First-principles data

According to rev-vdW-DF2, adsorbed ZrCl4 on clean ZrN(100) (coverage 0.73 per nm², intact) (remark: the same calculation in r2SCAN+rVV10 missed its lab check) has an adsorption energy E_ads (negative = exothermic) of -4.72 eV.
According to scalar-relativistic r2SCAN, the isolated neutral Hf–Tl diatomic system (lowest electronic state found, the interaction energy over the bare nuclei's repulsion) (remark: not checked against measurements) has a screening function at an interatomic distance of 1 Å of 0.00388 and a screening function at an interatomic distance of 1.1 Å of 0.00271.